crystal	symmetry	case	theory	remark	formation energy in the +1 charge state with the Fermi level at the valence band maximum [eV]	formation energy in the -1 charge state with the Fermi level at the valence band maximum [eV]	ΔH$_{f}$ (E$_{F}$ = E$_{VBM}$ + E$_{g}$/2) [eV]
ordered AlSb$_{0.5}$As$_{0.5}$	No. 115	interstitial H atom, ordered alloy, under the most favorable growth conditions for the defect, Δμ_H = -0.71 eV relative to the elemental phase	r2SCAN+rVV10 with HSE06 band edges	a lower state may be missing; not checked against measurements	1.29	2.47	1.81